* Sn at the Σ3 (111)[1-10] symmetric tilt grain boundary in bcc Mo, substitutional (Mo replaced), solute loading 5.82 atoms per nm²: r2SCAN shortest Sn-Mo distance 2.89 Å, Bader charge of the Sn solute -0.17 e, expansion normal to the boundary, relative to the clean one 0.17 Å